{"compound": "GaY3O6", "space_group": "Cmc21, No. 36", "method": "G₀W₀@r²SCAN, before the exciton", "computed QP gap Eg (G₀W₀, no e–h interaction) [eV]": 6.07}
{"compound": "Sc5SiSe4", "space_group": "I4/m, No. 87", "method": "r²SCAN, for the best-conducting or the mean polarisation", "remark": "above a zero of ε1 at 1.53 eV that is too damped to count", "energy of the first plasmon for the polarisation of highest conductivity or averaged over polarisations [eV]": 17.91}
{"compound": "α-PbO2-type SnO2", "space_group": "Pbcn", "system": "(110) surface", "method": "r2SCAN", "surface energy per unit area [J/m^2]": 1.50}
{"compound": "Sr2AlSbO6", "space_group": "Fm-3m", "method": "r²SCAN+rVV10", "total magnetic moment per atom [Bohr magnetons per atom]": 0.00}
{"compound": "BaSb2", "space_group": "P21/m, No. 11", "method": "r2SCAN", "ω_max(Γ) without LO-TO splitting [cm⁻¹]": 166, "frequency of the lowest-lying optical mode [cm⁻¹]": 42, "frequency ω for in-phase motion of barium and its periodic copies [cm⁻¹]": 80.8}
{"compound": "defect chalcopyrite zinc aluminum selenide", "method": "r²SCAN+rVV10", "computed Kane energy at the minimum direct band gap [eV]": 7.16}
{"compound": "Zn2TeSe", "space_group": "R3m, No. 160", "method": "Boltzmann equation in r²SCAN+rVV10", "off-diagonal fraction κOD/κL at room temperature (BTE, r2SCAN) [%]": 0.70, "ratio of κL in the most conductive direction to that in the least conductive at room temperature (Boltzmann transport, r²SCAN)": 1.06, "smallest principal value of the lattice thermal conductivity tensor at room temperature from the Boltzmann transport equation with r²SCAN [W/(m K)]": 11.53, "mean phonon Γ/ω at room temperature (r2SCAN BTE) [%]": 1.06, "orientation-averaged phonon thermal conductivity at room temperature from r²SCAN Boltzmann transport calculations [W/(m K)]": 12.00}
{"compound": "RhTb7I12", "space_group": "R-3, No. 148", "method": "HSE06", "remark": "4f levels left out", "computed bandgap [eV]": 0.68}